Simulation summary

When V2MnBr6 in C2/m, No. 12 is calculated with LDA (remark: not the ground state; doubtful: the moment doesn't fit the electron count, so bands are partly filled on this k-mesh), the highest spin magnetic moment among all atomic sites is 4.593 μB.
When CsMnCl3 in Pm-3m, No. 221 is calculated with MS0, the highest spin magnetic moment among all atomic sites is 4.475 μB.
We ran r²SCAN on NiAsO4 in I4_1md, No. 109 and found that its highest spin magnetic moment among all atomic sites is 0.999 μB.
We ran r²SCAN on substitutional Na on the Y site (Na_Y) in fergusonite YVO4 (1 in 4) and found that its highest spin magnetic moment among all atomic sites is 0.042 μB.
We ran r2SCAN-L on Cs2OsCl5Br in I4mm, No. 107 and found that its highest spin magnetic moment among all atomic sites is 1.437 μB.
When an atomically thin sheet of CaMnCl6 is calculated with WC, the highest spin magnetic moment among all atomic sites is 2.782 μB.
We ran SCAN+rVV10 on MnCr2GeS6 in R3, No. 146 and found that its highest spin magnetic moment among all atomic sites is 4.337 μB.
We ran r²SCAN on substitutional Rh on the Ni site (Rh_Ni) in ilmenite NiTiO3 (1 in 8) (remark: not the ground state) and found that its highest spin magnetic moment among all atomic sites is 1.657 μB.
When the (11-20) facet of IrCo in P-6m2, No. 187 (4.0 Å film) is calculated with r²SCAN (remark: doubtful: the run may have ended in a false, metastable or unconverged electronic or spin state), the highest spin magnetic moment among all atomic sites is 2.257 μB.
We ran r²SCAN on the (11-20) facet of NaTl2CrCl6 in P-3m1, No. 164 (13.8 Å film) and found that its highest spin magnetic moment among all atomic sites is 2.817 μB.
We ran r²SCAN on beta-CrAsO4 and found that its highest spin magnetic moment among all atomic sites is 2.542 μB.
When HfVF6 in Fm-3m, No. 225 is calculated with r²SCAN, the highest spin magnetic moment among all atomic sites is 2.416 μB.
We ran r²SCAN on Sb substituting for Te in MnZn3Te4 in P-42m (1 in 16) and found that its highest spin magnetic moment among all atomic sites is 4.295 μB.
We ran TPSS on Ba2PoMnO6 in Fm-3m, No. 225 (remark: not the ground state) and found that its highest spin magnetic moment among all atomic sites is 2.781 μB.
When CrAuSe4 in P2/m, No. 10 is calculated with WC, the highest spin magnetic moment among all atomic sites is 3.088 μB.
We ran r²SCAN on a film, in (11-20) orientation, of GdCuO2 (about 7 Å thick (on the ordered crystal's own axes), with La for the outermost Gd) and found that its highest spin magnetic moment among all atomic sites is 6.895 μB.
When Cs2IrOCl5 in Cmcm, No. 63 is calculated with HISS, the highest spin magnetic moment among all atomic sites is 0.897 μB.
When substitutional Sb on the Pb site (Sb_Pb) in laurionite-type HPbOI (25% Sb) is calculated with HSE06 (remark: doubtful), the highest spin magnetic moment among all atomic sites is 0.186 μB.
We ran vdW-DF2 on Ni2Ge3O8 in C2/m and found that its highest spin magnetic moment among all atomic sites is 1.618 μB.
We ran HISS on Na3CoO2 in P42/mnm and found that its highest spin magnetic moment among all atomic sites is 1.857 μB.
When quadruple perovskite CaCu3Mn4O12 is calculated with PBEsol+U (remark: doubtful: the moment doesn't fit the electron count, so bands are partly filled on this k-mesh), the highest spin magnetic moment among all atomic sites is 3.239 μB.
We ran HSE06 on a film, in (10-10) orientation, of CsVMo2O8 (about 15 Å thick, with Cr for the outermost Mo) and found that its highest spin magnetic moment among all atomic sites is 1.528 μB.
When the (11-20) facet of RbLiRuF6 in P312, No. 149 (7.9 Å film) is calculated with PBEsol, the highest spin magnetic moment among all atomic sites is 2.201 μB.
We ran HSE06 on CoPt2Ni3 in P-3m1, No. 164 (remark: doubtful: the run may have ended in a false, metastable or unconverged electronic or spin state) and found that its highest spin magnetic moment among all atomic sites is 2.153 μB.